Computed values

## SnSSe, sheet
DFT-PBE results
remark: without LO-TO splitting
highest Γ-point phonon frequency: 322 cm-1

## ordered AlSe$_{0.5}$S$_{0.5}$ (No. 156), P3m1-type order, 0% pairs of dissimilar atoms
DFT (LDA) results
remark: doubtful: it includes the strain energy of another functional's geometry
energy difference ΔE with respect to the P-6m2 arrangement having 33% dissimilar-atom pairs: -0.056 meV atom⁻¹

## cobalt disilicide (No. 139)
DFT-PBE results
isotropic aggregate V$_{P}$: 7.143 km/s
polycrystalline shear wave velocity: 3.741 km/s
Debye temperature derived from elastic moduli: 543.7 K
lab value: CoSi2 (Fm-3m): Debye temperature = 520 K (calorimetric, low-temperature specific heat)

## PbCd$_{3}$Te$_{4}$ (No. 160)
DFT-PBEsol results
theoretical minimum direct band gap: 0.850 eV